Simulation summary

We ran DFT-PBE on ZrRuC (space group P-62m, hexagonal) and found that its cell length a is 6.329 Å, its c lattice constant is 3.307 Å, its crystallographic density D<sub>x</sub> is 8.873 g/cm^3, its avg. NN distance r<sub>NN</sub> is 2.384 Å, its shortest bond length from C to its first coordination sphere is 2.240 Å and its maximum distance from C to its first-shell neighbors is 2.524 Å.